Simulation summary

Crystal; Symmetry; observed; Functional; Static permittivity
CaZnSi2O6 clinopyroxene; -; -; DFT-r2SCAN; 9.2
gadolinium sesquichloride (Gd2Cl3); C2/m; -; r2SCAN+rVV10 and HSE06; 9.7
CaYAgTe2Se; Cmcm; -; r2SCAN and r2SCAN+rVV10; 19.2
monoclinic digallium trisulfide; -; Ga2S3 (γ, F-43m): static permittivity 7.5 (298 K, infrared reflectivity); DFT-r2SCAN; 9.1
Ba2SrTeO6; R-3; -; DFT-r2SCAN; 16.5
Ba3TiS5; I4/mcm; -; r2SCAN and r2SCAN+rVV10; 16.5
iron(III) titanate (Fe2TiO5); C2/c; -; r2SCAN+U and HSE06; 47.5
fergusonite ytterbium orthotantalate; C2/c; -; r2SCAN and HSE06; 18.2
In2AsP; I-42d; -; r2SCAN and r2SCAN+rVV10; 13.9
Ca3IrO6; P21/c; -; r2SCAN and PBEsol+U; 20.3
CuHg2BS4; I-4; -; DFT-r2SCAN; 19.0
CaMg2N2; P-3m1; -; DFT-r2SCAN; 15.7